Calculated properties

Task: estimate the r2SCAN meta-GGA result for the 24 In atoms in a-InGaZnO4 obtained at a quenching rate of 3 K ps⁻¹ (pristine, quenched model 2) (remark: such values missed their lab check, which had only other elements; a learned potential made the glass).
Answer: mean absolute ¹¹⁵In NQCC (C_Q) over all In nuclei 213 MHz, mean absolute ¹¹⁵In quadrupolar coupling constant C_Q over the 10 sites coordinated by 5 O atoms 208 MHz and mean absolute ¹¹⁵In quadrupolar coupling constant C_Q over the 11 sites coordinated by 6 O atoms 198 MHz